RPBE//rev-vdW-DF2 predicts that CH3C(CH2)NC adsorbed on Ni/Si-terminated NiSi(111) precovered with 13.0 Si per nm² (1.16 nm² cell) (remark: the same calculation in rev-vdW-DF2 missed its lab check on clean surfaces; the surface itself rearranges) has a formation energy referenced to gas-phase CH4, NH3 and H2 of 6.03 eV and a ΔE_ads relative to the clean surface (positive = weaker adsorption) of 0.30 eV.
LAK on r2SCAN geometries gives an O atom (bonded to 2 In and 2 Zn; to 3 In and 1 Zn without the defect; 2.76 Å from the defect) at an O vacancy (charge 0; the missing O was bonded to 2 In and 2 Zn; nearest metals In at 1.4 Å, Zn at 2.1 Å, In at 2.7 Å, Zn at 3.2 Å and Zn at 3.3 Å) in amorphous oxide of In and Zn in the atomic ratio 1:3 (remark: such values missed their lab check; a learned potential made the glass; includes a lasting rearrangement of the glass) a C_Q(¹⁷O) of 2.10 MHz.
harmonic transition-state theory on r2SCAN+rVV10//rev-vdW-DF2 gives the reaction CH2C(C)C(CH2)O* → CH2CO* + CH2CC* on Ru(10-11) (remark: the same calculation in rev-vdW-DF2 missed its lab check on barriers) a log10 of the rate constant of the forward reaction in s⁻¹ at 200 °C of 6.2, a log10 of the rate constant of the forward reaction in s⁻¹ at 300 °C of 7.6, a log10 of the rate constant of the forward reaction in s⁻¹ at 400 °C of 8.5 and a log10 kb (s⁻¹ per site, unit coverages) at 300 °C of 4.5.
HSE06 ΔSCF on r2SCAN geometries gives an O atom (neighbours Zn at 1.92 Å (which has 4 O), Ga at 1.92 Å (4 O), Ga at 1.94 Å (4 O), Zn at 2.40 Å (4 O); 2.75 Å from the defect) at an O vacancy holding one H (charge +1; as H on metal; the missing O was bonded to 2 In and 2 Zn; nearest metals In at 2.0 Å, Zn at 2.2 Å, In at 2.2 Å, Zn at 2.3 Å and Ga at 3.4 Å) in a-InGaZnO4 at a low density of 5.24 g/cm³ (remark: not checked against measurements; a learned potential made the glass; without the cell's charged background, about 0.2 eV higher per unit of positive charge) an O 1s core-level shift (CLS) from the mean O binding energy in the pristine film of 0.75 eV.
r2SCAN ΔSCF on r2SCAN+rVV10 geometries gives a surface As atom (bonded to 3 In; level with the surface's top heavy atom; one of 6 alike) of bare InAs(110) a XPS chemical shift of As 3d5/2 from the substrate component of -0.13 eV, an As 3d5/2 BE shift from the substrate line (initial-state part only) of -0.20 eV and a final-state term of ΔEB(As 3d5/2) relative to the substrate peak of 0.07 eV.
HSE06 at r2SCAN's lattice gives the Ti_Zr–Si_Zr pair in monoclinic O2Zr (No. 14) (C1-symmetric defect with net charge 0) (remark: the structure may be metastable in r2SCAN) a mean separation of the defect's silicon atom from 3 neighbouring oxygen atoms of 1.646 Å.
r2SCAN+rVV10 gives a surface Si atom (bonded to 2 O and C, and to C of the adsorbate; 1.8 Å below the adsorbate-free surface's top heavy atom) beside reacted AlMe3 (split into C2H6Al (on O) and CH3 (on Si)) on amorphous SiO2 bearing 4.1 silicon-bound CH3 groups per square nanometer (surface coverage 0.69 nm⁻²) (remark: one small patch, and a learned potential made the glass; other products may be lower) a smallest bond length d(Si–O) of 1.64 Å, a d_max(Si–O) of 1.66 Å, a Si-C bond distance of 1.86 Å and a distance from surface Si to the bonded C atom of the adsorbate of 1.86 Å.
ωB97X-D3(BJ) predicts that gaseous PO⁺ (singlet, cation of: phosphorus monoxide) has a r(P-O) of 1.418 Å.
rev-vdW-DF2//r2SCAN+rVV10 gives the reaction Al(C2H5)* + F* + C2H6(g) → Al(C2H5)2* + HF(g) at a top Al atom (originally bonded to 5 F) on a-AlF3 (lateral cell area of 1.39 nm²) (remark: not checked against measurements; a state may be metastable; one site of one small amorphous model) a ΔE_uptake of the ligand of 2.96 eV.
r²SCAN predicts that an O vacancy with added F near the interface of amorphous HfO2 on amorphous In3GaZn2O8 (6.4 Å into the amorphous In3GaZn2O8 from interface 1) (remark: one site in one model; not checked against measurements) has a binding energy with respect to atomic F (positive = exothermic binding), q = +1 → +1 of 6.05 eV.
transition-state theory on optB88-vdW//r2SCAN+rVV10 predicts that the reaction [C4H7O]* + Ru(tmm)(CO)3 → [C4H7O]Ru(tmm)(CO)2* + CO (Ru(tmm)(CO)3 = tricarbonyl(trimethylenemethane)ruthenium) at a full inhibitor layer of butanal (bound by butanal → C4H7O* + H*; 3.8 per nm²) on bare C54-TiSi2(001) (1.57 nm² cell, gas at 10 Pa) (remark: not checked against measurements; from a constrained structure, not a true saddle; the constraint may raise the top; the slab has a lower form; with estimated vibrations) has an Arrhenius activation energy at 250 °C, relative to the adsorbed state of 2.49 eV, a log10 of the rate constant from the adsorbed state in s⁻¹ at 250 °C of -12.6, a base-10 logarithm of the reverse rate coefficient in s⁻¹ at 250 °C of -4.1 and a log10 of the reaction probability at 250 °C of -22.6.
GGA-PBEsol predicts that wurtzite Al0.75Sc0.25N with Mg on 4.17% of the cation sites and O on 4.17% of the anion sites (stress-free, one quasi-random Al34Sc12Mg2N46O2 cell, uniform polarization reversal through the layered hexagonal structure) (remark: the same calculation in r2SCAN+rVV10 missed its lab check; real films switch at far lower fields) has an ideal coercive field from the steepest point of the switching energy profile, forward of 12.5 MV/cm and an intrinsic switching field from the maximum slope of the energy path, backward of 12.1 MV/cm.
r2SCAN+rVV10 predicts that the reaction Si-N + HF → Si-F + H-N of one molecule with one Si-N bond in Si4O5N2 (amorphous) (at one 1.62 Å bond picked for a low transition state, with the attacked Si bonded to 3 N and 1 O, and the leaving N to 2 Si at an angle of 142° to the bond, before the molecule comes) (remark: a learned potential made the glass) has a partial charge of the attacked silicon from Bader analysis of 3.09 e and a Bader charge of the leaving nitrogen of -2.23 e.
r2SCAN+rVV10 with HSE06 band edges gives Cr_Mo in rhombohedral MoS2 (remark: less sure for a partly filled d or f shell; this method missed its lab check) a (0/−1) acceptor level above the valence band of 1.05 eV and a (0/−1) acceptor level below the conduction band of 0.38 eV.
DD-PBE0 on HSE06 geometries gives Sb_N in β-N4Si3 (charge -1, spin 1/2, on the N site with 3 Si at a mean 1.74 Å, about Cs symmetry, nucleus: Si with 4 N at 1.73 to 1.74 Å, 4.59 Å from the atom with the most spin) (remark: this charge is never the stable one; the isotropic part lacks core polarization) a ²⁹Si Fermi contact term of -56.2 MHz and a ²⁹Si anisotropic hyperfine parameter b (with A∥ = a + 2b) of -3.41 MHz.
PBEsol ΔSCF on r2SCAN+rVV10 geometries predicts that a surface Al atom (bonded to 3 O; 0.5 Å below the surface's top heavy atom) of bare amorphous Al2O3 (remark: one small patch, and a learned potential made the glass; its calibration, in a metal, may not carry over) has an EB(Al 2p3/2) (E_vac = 0, calibrated to one experimental line) of 79.82 eV.